DFT results

At the ωB97M-V//r²SCAN+rVV10 level, the ligand transfer F* + SOCl2 → Cl* + SOFCl, which hands Cl to a top La atom (originally bonded to 9 F) on LaF3(0001) (1.33 nm² cell) (remark: r2SCAN+rVV10 missed its lab check on barriers; a lower path may exist) shows an intrinsic barrier from the adsorbed state of 1.73 eV, a TS energy relative to separated reactants of 0.93 eV, a reverse activation energy from the adsorbed products of 1.86 eV and an overall barrier height with desorption, max(Ej − Ei) for state j after state i of 1.73 eV.